Computed values

Within r2SCAN, the 24 Ga atoms in amorphous ternary oxide containing indium and gallium in a mole ratio of 2 to 1 (melt-quench model no. 8, without defects) (remark: not checked against measurements; a learned potential made the glass) is found to have a width (standard deviation) of the distribution of initial-state 1s shifts over gallium atoms of 0.20 eV, a lowest Ga 1s core-electron binding energy (CEBE) shift from the site average in the initial-state picture of -0.38 eV and a maximum initial-state Ga 1s binding-energy shift relative to the mean over these atoms of 0.67 eV.